tetragonal FeNi12As3 (P4/mmm) | r2SCAN meta-GGA | minimum iron–nickel bond distance d_min: 2.48 Å | nearest-neighbour Ni–Ni distance: 2.48 Å | minimum nickel–arsenic bond distance d_min: 2.51 Å
TmBi (Fm-3m) | r²SCAN+rVV10 | minimum thulium–bismuth bond distance d_min: 3.10 Å
monoclinic Cs2Sn2Se5 (C2/c) | r²SCAN+rVV10 | minimum tin–selenium bond distance d_min: 2.56 Å | minimum cesium–selenium bond distance d_min: 3.50 Å
triclinic C14H16AuS6 (P-1) | r²SCAN+rVV10 | minimum carbon–hydrogen bond distance d_min: 1.09 Å | nearest-neighbour C–C distance: 1.37 Å | minimum carbon–sulfur bond distance d_min: 1.72 Å | minimum gold–sulfur bond distance d_min: 2.32 Å